Calculated properties

At the r2SCAN level, a nearest-neighbor Ge$_{\mathrm{C}}$–Mg$_{\mathrm{C}}$ pair in cubic diamond (C) (spin state with total moment 1 μB for defect charge -1 and 0 μB for defect charge -2) (remark: it has rearranged away from the named sites; the pair isn't bound at some charges; one charge would lose its carrier to a band; such barriers missed their lab check, and real ones can be far lower) shows an E$_{b}$,n (classical, CC diagram, q = -1 before capture) of 0.09 eV and a Marcus barrier for electron capture in charge state -1 of 0.09 eV.
According to rev-vdW-DF2, adsorbed NH$_{2}$ on Ru(0001) with preadsorbed Cl at 5.9 atoms/nm² (lateral cell area: 1.02 nm²) has a smallest bond length between N of the adsorbate and Ru of the surface of 2.06 Å and a nitrogen–hydrogen bond length in the adsorbate of 1.02 Å.
According to r2SCAN on HSE06 geometries, the Mo$_{\mathrm{Al}}$ defect in α-Al$_{2}$O$_{3}$ (charge +1, spin 1, about C1 symmetry, nucleus: Al with 6 O at 1.85 to 1.97 Å, 3.29 Å from the atom with the most spin) (remark: the isotropic part lacks core polarization) has an isotropic hyperfine parameter a for ²⁷Al of 8.33 MHz and a ²⁷Al anisotropic hyperfine constant b (A∥ = a + 2b) of 0.89 MHz.
According to HSE06 ΔSCF on r2SCAN+rVV10 geometries, a C atom (bonded to 2 H, C and Zn, and to Al of the surface; C-C 1.55 Å, C-Zn 1.98 Å, C-surface Al 2.27 Å) of intact adsorbed ZnEt2 on AlN(0001) with 0.75 F per top-layer Al atom (areal coverage of 1.00 per square nanometer) (remark: its lab check passed, but had no case like this; the slab has an unscreened polarization field; the slab's own field lowers the top's lines by roughly 0.55 eV against the substrate's; at best metastable, as a reacted form is lower; a bond of the surface opens) has a C 1s BE (vs. E$_{vac}$ of the adsorbate-free surface, one-point calibration to experiment) of 291.05 eV.
According to r2SCAN, a Si dangling bond (backed by two C and one O) with added H near the interface of SiO2 on 3C-SiC(001) (0.7 Å into the 3C-SiC from interface 1) (remark: one site in one model; this method missed its lab check) has a Si-H bond length, charge state 0 of 1.452 Å, a harmonic Si-H bond-stretching frequency, q = 0 of 2418 cm-1, a fundamental Si-H stretch frequency (anharmonic), charge state 0 of 2361 cm-1, a harmonic ω(Si-D) at charge state 0 of 1740 cm-1 and an anharmonic stretch wavenumber of the Si-D bond, charge 0 of 1710 cm-1.
At the r2SCAN + one-dimensional multiphonon theory with HSE06 coupling level, vanadium at the aluminum position in rhombohedral AlLaO$_{3}$ (R$\bar{3}$c) (spin state with total moment 0 μB for defect charge +2 and 1 μB for defect charge +1) (remark: depends on where the coupling is taken; such values missed their lab check badly, and real capture can be far faster) shows a hole capture cross section by direct multiphonon emission at 300 K for the defect in charge state +1 of 1.7e-20 cm².
At the ωB97M-V with measured sublimation enthalpies level, the reaction MoCp2Cl2(g) + 5 O2(g) → Mo(s) + Cl2(g) + 10 CO(g) + 5 H2(g) (remark: this method missed its lab check) shows a change in enthalpy on reaction, ΔH, at 298 K of -11.16 eV.
According to r2SCAN ΔSCF on r2SCAN+rVV10 geometries, an O atom (bonded to N and Ga of the surface) of adsorbed atomic O on bare GaN(10-10) (coverage 1.01 per nm²) (remark: its lab check passed, but had no case like this) has an O 1s BE (vs. E$_{vac}$ of the adsorbate-free surface, one-point calibration to experiment) of 535.44 eV.
At the G0W0@ωB97X-D3(BJ)//ωB97X-D3(BJ) level, gaseous GeF(hmds) (name: (bis(trimethylsilyl)amido)fluorogermanium) shows a binding energy of occupied level 7 counted down from the HOMO, degenerate levels counted once of 13.2 eV, a binding energy of occupied level 8 counted down from the HOMO, degenerate levels counted once of 13.2 eV, a binding energy of occupied level 9 counted down from the HOMO, degenerate levels counted once of 13.3 eV, a binding energy of occupied level 10 counted down from the HOMO, degenerate levels counted once of 13.6 eV, a binding energy of occupied level 11 counted down from the HOMO, degenerate levels counted once of 13.8 eV and a binding energy of occupied level 12 counted down from the HOMO, degenerate levels counted once of 14.0 eV.
According to r2SCAN, an O atom (bonded to 1 In, 1 Ga and 1 Zn; 2.60 Å from the defect) at an O vacancy with one H 3.7 Å away (charge -1; as H on metal; the missing O was bonded to 1 In, 1 Ga and 2 Zn; the metals nearest to the vacant site are Ga at 1.2 Å, Ga at 1.7 Å, Ga at 2.8 Å, Zn at 3.0 Å and In at 3.3 Å) in a-InGaZnO$_{4}$ (cooling rate 3 K/ps) (remark: such values missed their lab check; a learned potential made the glass; it may ionize in a larger cell; metals trap two of the electrons, and in HSE06 such forms are almost never as stable as charge +1; the sign means little, as η is near 1) has a C_Q(¹⁷O) of 4.53 MHz and a quadrupolar asymmetry parameter η$_{Q}$ of 0.99.
According to harmonic transition-state theory on rev-vdW-DF2, splitting of Ti(CH$_{3}$)Cl$_{3}$* into TiCl$_{3}$* + CH$_{3}$* on the mixed silicon/titanium-terminated Ti$_{5}$Si$_{3}$(0001) surface (remark: this method missed its lab check on barriers; a stray imaginary mode, so a lower structure may lie near; the program warned about an electronic state; it probably has a faster way to split) has a log₁₀ of the surface reaction probability per collision from the gas phase at 300 °C of 0.0.
At the PBEsol ΔSCF on r2SCAN+rVV10 geometries level, a C atom (bonded to H, 2 C and Hf; one of 10 alike) of intact adsorbed HfCp2Cl2 on hydroxylated monoclinic HfO2(-111), with 2.3 terminal OH and 2.3 bridging OH per nm² (coverage 0.76 per nm²) (remark: not checked against measurements) shows a core-level C 1s binding-energy shift (relative to C bonded to H, 2 C and Hf in gaseous HfCp2Cl2) of -0.96 eV.
At the RPBE on r2SCAN geometries level, substitutional Zn on the Ta site in amorphous TaB$_{2}$ (site average) (remark: not checked against measurements; a learned potential made the glass; some hops end in hardly any well; only 2 sites gave a value; sites were chosen for an easy hop of the host's atom) shows a migration barrier into a neighboring Ta vacancy of 0.30 eV.
At the r2SCAN molecular dynamics level, a recoiling Sb atom in AlSb (F-43m) (bonded to 4 Al, 144-atom cell at 0 K, kicked along [1 0.08 0.09], 55° from pointing at a bonded neighbour, on a line that passes 1.6 Å from the Al atom 4.9 Å ahead, one trajectory after a recoil of 14.3 eV) shows an excess potential energy over the defect-free crystal at t = 7.57 fs of 0.55 eV, an excess potential energy over the defect-free crystal at t = 9.98 fs of 0.91 eV, an excess potential energy over the defect-free crystal at t = 14.91 fs of 1.74 eV, an excess potential energy over the defect-free crystal at t = 22.69 fs of 2.88 eV, an excess potential energy over the defect-free crystal at t = 33.96 fs of 4.08 eV and an excess potential energy over the defect-free crystal at t = 53.07 fs of 6.55 eV.
At the HSE06 on r2SCAN geometries level, an O atom (bonded to 3 Ga; 2.45 Å from the defect) at an O vacancy holding one H (charge +1; as H on metal; the missing O was bonded to 3 Ga; nearest metals Ga at 1.6 Å, Ga at 2.0 Å, Ga at 3.0 Å, Ga at 3.1 Å and Zn at 3.3 Å) in non-crystalline Ga-Zn oxide of metal composition Ga:Zn = 5:1 (remark: such values missed their lab check; a learned potential made the glass; includes a lasting rearrangement of the glass) shows a C_Q(¹⁷O) of 5.66 MHz.
According to r2SCAN, a nearest-neighbor C$_{\mathrm{Si}}$–V$_{\mathrm{Si}}$ pair in 4H-CSi (P6$_{3}$mc) (h and k Si sites, moment 0 μB for q = 0 and 1 μB for q = -1, metastable structure for q = -1) (remark: the spin is unsure; may be a broken-symmetry spin state; such energies were too low in their lab check) has a vertical emission energy for radiative capture of an electron by the defect in charge state 0 of 1.17 eV, a vertical photoionization energy for electron emission from charge state -1 of 1.71 eV, an E$_{em}$ for hole capture at q = -1 (vertical, if radiative) of 0.90 eV and a vertical optical transition energy for hole ionization at q = 0 of 1.43 eV.
According to optB88-vdW//rev-vdW-DF2, atomic H adsorbed on Al-terminated γ-TiAl(110) precovered with 6.6 H per nm² (lateral cell area: 1.37 nm²) (remark: the same calculation in rev-vdW-DF2 missed its lab check on clean surfaces; the layer has a lower arrangement that the search missed) has an E$_{f}$ [reference species: H$_{2}$(g)] of -0.30 eV and a ΔE$_{ads}$ relative to the clean surface (positive = weaker adsorption) of 0.24 eV.
According to ωB97X-D3(BJ), the TS of the ligand exchange Al(CH$_{3}$)$_{2}$Cl(g) + SiF$_{4}$(g) → Al(CH$_{3}$)ClF(g) + SiF$_{3}$CH$_{3}$(g) (singlet reaction channel) has a d(Si–C) of the forming bond of 2.29 Å and a Mayer bond order of the forming Si-C bond of 0.52.
At the PBEsol level, the band of the skeletal bend at N bonded to two C, Hf and Si (mixed with the skeletal bend at Si bonded to N and three Si; Hf-N stretch of N bonded to two C, Hf and Si; one mode per cell) at the reacting site after the step HfCp(NMe2)3 → Hf(C5H5)(NMe2)2* + NMe2* on bare Si(100), with buckled dimers (p(2×2)) (1.2 nm² cell) (remark: not checked against measurements; the product may have lower forms; rough, from few k-points) shows an in-plane IR intensity per cell (x + y) of 100 km/mol.
At the PBEsol level, rock salt GaN with Be on 8.33% of the cation sites and Si on 8.33% of the cation sites (stress-free, one quasi-random Ga40Be4Si4N48 cell) (remark: not checked against measurements) shows a unit-cell parameter a of 4.189 Å.
At the r2SCAN+rVV10 level, the etch reaction InF3(s) + 2 PEt3(g) → InF3(PEt3)2(g) of bulk solid phase of InF$_{3}$ (R-3c) shows a ΔE$_{overall}$ per atom removed of 0.51 eV.
At the PW6B95-D3(BJ)//ωB97X-D3(BJ) level, the product-side complex on the gas-phase ligand-exchange pathway from ReF$_{6}$ + Zn(C$_{2}$H$_{5}$)$_{2}$ to Re(C$_{2}$H$_{5}$)F$_{5}$ + Zn(C$_{2}$H$_{5}$)F (S = 1/2) (remark: not checked against measurements; strong spin-orbit coupling is left out) shows an enthalpy change from the free reactants at 298 K of -151.7 kJ mol⁻¹.
According to r2SCAN, an ordered substitutional alloy with As occupying 1/16 of the Ge sites in Ge (Fd$\bar{3}$m) (cell formula Ge$_{15}$As, SG F$\bar{4}$3m, charge 0, shear plane (111), shear direction [11$\bar{2}$], other σ$_{ij}$ = 0) has a strain normal to the shear plane at 38.5% shear strain of -0.5 % and a strain normal to the shear plane at 42% shear strain of -0.7 %.
At the RPBE at r2SCAN's lattice level, a nearest-neighbor O$_{\mathrm{P}}$–O$_{\mathrm{P}}$ pair in zinc-blende GaP (F$\bar{4}$3m) (q = +2, C2v) shows a mean O–Ga distance over 3 neighbors of the other O of the defect pair in a 64-site cell with one k-point of 2.063 Å and an interatomic distance d_O–Ga averaged over 3 Ga atoms adjacent to one member of the defect's O pair (single-k-point calculation, 64-site supercell) of 2.038 Å.
At the rev-vdW-DF2 level, the CH$_{3}$CH(CH$_{3}$)CH(CH$_{3}$)CH$_{3}$ adsorbate on the Al/Ru-terminated RuAl(110) facet shows a longest C-C bond length in the adsorbate of 1.55 Å and a carbon–hydrogen bond length in the adsorbate of 1.15 Å.
At the PBEsol on r2SCAN+rVV10 geometries level, a free-standing (-111) film of 6 cation layers cut from monoclinic (P21/c) HfO2 (bare, doped with 2 Sc for Hf and 1 O vacancy per 44 Å² cell, dopants in the second cation layer) (remark: the same calculation in r2SCAN+rVV10 missed its lab check; includes a move of the O vacancy to the surface) shows a segregation energy from the film center, negative if favorable of -0.289 eV per Sc.
According to r2SCAN+rVV10, Ru at the coherent interface of Cu(111) with two sheets of h-BN (substituting on the most open Cu site, one solute atom per 0.66 nm², matched at 1:1 surface cells, rotated by 0°, BN strained by 0.7% and 0.7%) (remark: not checked against measurements; an idealized interface, with no sites tried inside the BN) has a dopant or impurity segregation energy, bulk Cu substitutional site as zero (negative if trapped) of 0.24 eV.
According to HSE06-D3(BJ)//r2SCAN+rVV10, the etch step (*O)SiF(CH3)2 + HF(g) + NH3(g) → *OH + NH3(g) + SiF2(CH3)2(g) (HF breaking the last Si-O back bond, with NH3 as the proton's relay) on α-cristobalite SiO$_{2}$(101) slab terminated by 4.9 single Si–OH groups per nm² of surface (1.63 nm² slab model) (remark: r2SCAN+rVV10 missed its lab check on barriers; a barrierless path may exist; a higher saddle may lie on the way; a proton is already shared or passed in the adsorbed state) has an E$_{act}$ (adsorbed reactants → TS) of 1.03 eV and an effective barrier (largest energy rise from an earlier to a later state along the pathway, including desorption) of 1.81 eV.
At the DD-PBE0 on HSE06 geometries level, a nearest-neighbor C$_{\mathrm{O}}$–Ti$_{\mathrm{Ga}}$ pair in beta-Ga$_{2}$O$_{3}$ (C2/m) (charge 0, spin 1/2, on the Ga site with 6 O at a mean 2.00 Å and the O site with 3 Ga at a mean 1.87 Å, about Cs symmetry, nucleus: O with 2 Ga at 1.85 to 2.00 Å and 1 Ti at 1.92 Å, 2.89 Å from the atom with the most spin, mean of 2 alike) (remark: this charge is never the stable one) shows a ¹⁷O isotropic hyperfine coupling constant of -1.47 MHz, an anisotropic part b of the ¹⁷O hyperfine interaction (A∥ = a$_{iso}$ + 2b) of -3.43 MHz and a Voronoi spin population of the atom of 0.019 electrons.
According to CCSD(T)//ωB97X-D3(BJ), the gas-phase dissociative ionization e⁻ + YCl2(OSiMe3) → YCl2⁺ + OSiMe3 + 2 e⁻ (remark: not checked against measurements) has a thermodynamic threshold energy at 0 K of 12.60 eV.
According to HSE06, Sn on As's site in zinc-blende GaAs (F-43m) (charge 0, spin 1/2, about C1 symmetry, nucleus: As with 4 Ga at 2.45 to 2.47 Å, 4.05 Å from the atom with the most spin) (remark: probably depends on the cell's size; sensitive to the k-mesh; the isotropic part lacks core polarization; in a test radical the isotropic part was over 25% off the all-electron value) has an isotropic hyperfine coupling to arsenic-75 of 15.1 MHz and an axial component T of the As-75 hyperfine tensor (A∥ = a$_{iso}$ + 2T) of 21.7 MHz.
According to DD-r2SCAN, N on O's site next to Zr on Sc's site in cubic Sc2O3 (Ia-3) (in its lowest form at each charge) (remark: not checked against measurements) has a lowest eigenvalue of the elastic dipole tensor in charge state 0 (positive for lattice expansion) of 3.3 eV, an intermediate eigenvalue of the elastic dipole tensor in charge state 0 (positive for lattice expansion) of 4.2 eV and a P$_{1}$ in the 0 charge state (elastic dipole principal values ordered P$_{1}$ ≥ P$_{2}$ ≥ P$_{3}$, positive for dilatation of the crystal) of 5.6 eV.